Simulation summary

According to r2SCAN+rVV10 with HSE06 band edges, Ta (110)/TiO₂ (001) (anatase structure) has a Schottky barrier Φ_n of 0.07 eV. According to r2SCAN with HSE06 band edges, Si (111) covered by CrSi, with interfacial Mo (remark: this method failed its lab check) has a Schottky barrier Φ_n of 0.33 eV and a Schottky barrier Φ_p of 0.79 eV. According to r2SCAN with HSE06 band edges, Ge (111) covered by YH₂ (remark: this method failed its lab check) has a Schottky barrier Φ_n of 0.43 eV and a Schottky barrier Φ_p of 0.22 eV. According to r2SCAN with HSE06 band edges, AlN (101̄0) covered by Pt₂Ga₃ (remark: this method failed its lab check) has a Schottky barrier Φ_n of 2.94 eV and a Schottky barrier Φ_p of 2.67 eV. According to r2SCAN+rVV10 with HSE06 band edges, tetragonal GeO₂ (100) contacted by fcc Pd (111) (remark: this method failed a lab check: a barrier's change between two metals on one substrate) has a Schottky barrier Φ_n of 0.37 eV and a Schottky barrier Φ_p of 3.38 eV. According to r2SCAN+rVV10, C2/m TiO(20-1) on R-3m CuRhO2(01-12) has a shortest interatomic distance across the interface of 1.92 Å and an interface dipole potential step ΔV of -1.99 eV. According to r2SCAN+rVV10 with HSE06 band edges, a tetragonal CuInS₂ (110)/cubic ZnSe (110) junction (remark: this method missed its lab check) has a conduction-band edge of the film above that of the substrate of -0.79 eV. At the r2SCAN+rVV10 level, zircon-type HfSiO₄ (101) on top of fluorite-type NiSi₂ (110) (remark: this method missed its lab check) shows an ion-clamped dielectric constant of the film perpendicular to its plane of 3.77. According to DFT-r2SCAN, GaP (110) covered by Ni₃B has a specific interfacial energy of 0.74 J/m2. According to r2SCAN+rVV10, orthorhombic Sb₂Se₃ (101) on top of monoclinic Ga₂Se₃ (010) has an interface separation energy of 0.29 J/m2, a shortest interatomic distance across the interface of 2.56 Å and an interface dipole potential step ΔV of -0.56 eV. At the r2SCAN+rVV10 level, TiAl(101) on TaB(111) (CrB structure) shows a work of interfacial separation per unit area of 4.05 J/m2, an interfacial work of adhesion (bounded above by 2γ of the metal) of 4.05 J/m2, an equilibrium wetting angle θ_eq of 12 ° and an equilibrium interfacial distance d_0 of 1.89 Å. At the r2SCAN+rVV10 level, Fd-3m Ge(110) on I-42d ZnGeAs2(110) shows an interface separation work (W_sep) of 2.10 J/m2, a shortest interatomic distance across the interface of 2.39 Å and an interfacial dipole shift of 0.04 eV. At the r2SCAN+rVV10 level, F-43m ZnTe(110) on F-43m CdS(110) (remark: this method missed its lab check) shows a conduction-band edge of the film above that of the substrate of 1.29 eV. At the HSE06 with spin–orbit coupling level, the InAs₁₋ₓPₓ (x = 0.4375)/InAs heterojunction on a (001) InAs substrate shows a conduction-band edge of the second layer above that of the first layer of -0.199 eV, a valence-band edge of the first layer above that of the second layer of -0.109 eV, a computed bandgap of the first layer of 0.607 eV and a computed bandgap of the second layer of 0.300 eV. According to r2SCAN+rVV10, F-43m AlP(110) on P-4m2 InGaP2(112) [zincblende (110)] has an interface separation work (W_sep) of 2.05 J/m2, a shortest interatomic distance across the interface of 2.37 Å and an interfacial dipole shift of 0.06 eV. At the r2SCAN with HSE06 band edges level, Si (111) covered by MnCoSi (remark: this method failed its lab check) shows a Schottky barrier Φ_n of 0.38 eV and a Schottky barrier Φ_p of 0.73 eV. According to r2SCAN+rVV10 with HSE06 band edges, a tetragonal TeO₂ (100)/monoclinic Al₂Ge₂O₇ (100) junction has a valence-band edge of the film above that of the substrate of 0.77 eV and a conduction-band edge of the film above that of the substrate of -0.76 eV. According to r2SCAN+rVV10 with HSE06 band edges, cubic InAs (100) contacted by rock-salt ErAs (100) (remark: this method failed a lab check: a barrier's change between two metals on one substrate; 4f levels left out) has a Schottky barrier Φ_n of -0.05 eV and a Schottky barrier Φ_p of 0.34 eV. At the DFT-r2SCAN level, Ta₀.₉Si₀.₁O₂.₄₅ in contact with SiGe (remark: a learned potential made the glass; this method failed its lab check) shows an insulator density of 6.318 g/cc and an electronic dielectric constant of the gate insulator of 3.670. At the r2SCAN+rVV10 level, tetragonal ZrAl₃ (001) on top of tetragonal Cu₂CdSnS₄ (001) shows a shortest interatomic distance across the interface of 2.61 Å and an interface dipole potential step ΔV of -0.15 eV. At the r2SCAN+rVV10 level, D03 Fe₃Si (110) on top of monoclinic LaTaO₄ (100) shows a shortest interatomic distance across the interface of 1.96 Å and an interface dipole potential step ΔV of 2.17 eV. At the r2SCAN+rVV10 with HSE06 band edges level, Cu (001)/Si₂N₂O (010) (sinoite type) shows a Schottky barrier Φ_n of 4.35 eV. At the DFT-r2SCAN level, TaO₂.₁₄N₀.₂₄ in contact with Ga₂AsSb (remark: a learned potential made the glass; this method failed its lab check) shows an insulator density of 7.272 g/cc and an electronic dielectric constant of the gate insulator of 4.329. According to r2SCAN+rVV10, Au (001)/Nb₂C (011̄2) (anti-CdI2 type) has a work of interfacial separation per unit area of 3.42 J/m2, an interfacial work of adhesion (bounded above by 2γ of the metal) of 2.79 J/m2, an equilibrium wetting angle θ_eq of 0 ° and an equilibrium interfacial distance d_0 of 1.77 Å. At the r2SCAN+rVV10 with HSE06 band edges level, Cc BiScO3(010) on Pmc21 ScAlN2(010) [wurtzite (10-10)] shows a valence-band edge of the film above that of the substrate of -1.48 eV and a conduction-band edge of the film above that of the substrate of -2.10 eV. At the r2SCAN with HSE06 band edges level, AlGaAs₂ (001) covered by Ni₃Ge (remark: this method failed its lab check) shows a Schottky barrier Φ_n of 0.82 eV and a Schottky barrier Φ_p of 0.92 eV. According to DFT-r2SCAN, amorphous SiO₂/largely crystalline HfO₂ with an oxide layer whose cations are 50% Al and 50% Bi (remark: a learned potential made the glass) has a threshold voltage shift of -0.333 V, a Δt (thickness added to the stack) of 2.543 Å and an energy per cation relative to the crystalline oxide of -0.092 eV. At the r2SCAN+rVV10 level, P63/mmc Ta2GaC(0001) on P-4m2 Si3Ge(112) [diamond structure (110)] (remark: this method failed a lab check: work of separation) shows an interface separation energy of 4.04 J/m2. According to r2SCAN+rVV10 with HSE06 band edges, an orthorhombic Si₂N₂O (100)/tetragonal RbAgO (101) junction has a valence-band edge of the film above that of the substrate of -2.91 eV and a conduction-band edge of the film above that of the substrate of 0.86 eV. At the DFT-HSE06 level, aluminum impurity on the Si site at a graded Si(110)/SiO₂ interface (areal density 1.59 × 10¹⁴ cm⁻²) (remark: a nearly equal site gives another shift; an idealized interface; this method failed its lab check) shows a segregation energy from bulk Si of -0.83 eV. According to r2SCAN+rVV10, B2 HoRh (110) on top of trigonal TiTe₂ (0001) has an interface separation energy of 1.71 J/m2, a shortest interatomic distance across the interface of 2.61 Å and a V_CPD of -1.23 eV. At the r2SCAN+rVV10 with HSE06 band edges level, Fd-3m NdMg2(110) on I-42d ZnSnSb2(110) (remark: this method failed a lab check: a barrier's change between two metals on one substrate; 4f levels left out) shows a Schottky barrier Φ_n of 0.23 eV and a Schottky barrier Φ_p of 0.13 eV.